DFT results

cubic Sr3V5O12 (Ia-3d); r2SCAN+U; maximum local magnetic moment 1.62 μB; saturation magnetisation μ_0M_s 0.32 T; energetic preference for ferromagnetism over the lowest-lying alternative ordering 19 meV per magnetic atom
orthorhombic ScMnB2(101) slab (Pnma); DFT-r2SCAN; vacuum work function 3.46 eV
Cu3Mg2VO6 (C2/m); r2SCAN+rVV10; atomic volume 10.8 Å^3/atom
Hf2Mn4Si5 (Ibam); DFT-r2SCAN; atomic volume 13.9 Å^3/atom
triclinic Sr16PdCr7W8O48 (P-1); r2SCAN+U; mass density 6.94 g/cm³; ΔE vs. competing phases 51 meV atom⁻¹
cubic Mg6TiO8 (Fm-3m); DFT-r2SCAN; calculated E_gap 4.13 eV
rhombohedral InZr2N2 (R3m), neutral V_In; DFT-r2SCAN; net magnetic moment of the vacancy supercell relative to the pristine supercell 0.00 μB
Ti3P-type Nb3Si; DFT-r2SCAN; Wulff shape elongation 1.07; equilibrium morphology flatness 1; percentage of total facet area from the dominant form in the equilibrium morphology 30 %; average surface energy γ_avg of the Wulff particle 2.43 J m⁻²; formation energy E_f of 5 nm NPs -0.159 eV atom⁻¹; sphericity (Wulff construction) 0.96